compound  system  method  shortest Mo-Cu contact [angstrom]  Q<sub>Bader</sub> of solute Mo [e]  normal expansion relative to the clean grain boundary [angstrom]
Mo at the Σ9 (221)[1-10] symmetric tilt boundary in face-centred cubic Cu  substitutional (Cu replaced), solute loading 1.3 atoms per nm²  r2SCAN  2.43  0.64  0.03